Computed values

We ran LDA on a neutral Mo vacancy in MoCuAl4 (space group I4/mmm) (24-atom cell, from the pure elements) and found that its formation energy is 3.60 eV. We ran r2SCAN+rVV10 on a substitutional Ru impurity at the Rh site (Ru_Rh) (next to 12 Rh) in TaRh7 (space group Fm-3m, no. 225) (1 out of 28) and found that its density of states within about 0.4 eV of the Fermi energy is 0.946 states/eV per atom. We ran GGA-PBEsol on a substitutional Te impurity at the Sb site (Te_Sb) (site 3 of 3) in In2Al4As3Sb3 (space group P3m1, no. 156) (1 out of 12) (remark: doubtful) and found that its ΔE_sub is -0.10 eV. When Mo2Cr(0001) surface (space group P-3m1, no. 164) (5.3 Å thick) is calculated with r²SCAN, the density of states within about 0.2 eV of the Fermi energy is 1.058 states/eV per atom. When Mg3SnSTeSe2 (space group Cm) is calculated with optB86b-vdW (remark: doubtful: it includes the strain energy of another functional's geometry), the ΔE_mix vs. Cm Mg3SnSSe3 and Cm Mg3SnSTe3 is 13.24 meV/atom. We ran r²SCAN on a freestanding sheet of HfSn2S2Se4 and found that its E_vac − E_VBM is 6.23 eV. We ran MS1 on BaPd6Si4 (space group P-6m2, no. 187) and found that its density of states within about 0.4 eV of the Fermi energy is 0.396 states/eV per atom. When RbNaMg2P2 (space group P4mm) is calculated with optB88-vdW, the elastic stiffness c13 is 17.82 GPa, the elastic stiffness c33 is 27.81 GPa, the elastic stiffness c44 is 8.44 GPa and the Poisson's ratio (Voigt–Reuss–Hill average) is 0.267. When a neutral Se vacancy (site 1 of 6) in Cd5ZnSe6 (space group P3m1) (36-atom cell, from the pure elements) is calculated with r²SCAN, the formation energy is 3.01 eV. When a neutral Mo-on-Ta antisite (next to 1 Mo, 3 Ta and 4 W) in Ta3W4Mo2 (space group P-3m1) (36-atom cell) is calculated with r²SCAN, the average outward displacement of the defect's nearest neighbors is -0.025 Å and the largest atomic shift in the host crystal is 0.030 Å. We ran optB86b-vdW on a neutral Y-on-K antisite (Y_K) (site 2 of 2) in K2YBiS4 (space group P2/m, no. 10) (relative to the pure elements, supercell of 32 atoms) (remark: doubtful: it includes the strain energy of another functional's geometry) and found that its formation energy is 1.53 eV. When ordered Hf0.5Ti0.5Te0.75S0.75Se0.5 (space group P1, no. 1) is calculated with r2SCAN+D3(BJ), the atomic volume is 24.9 A^3/atom.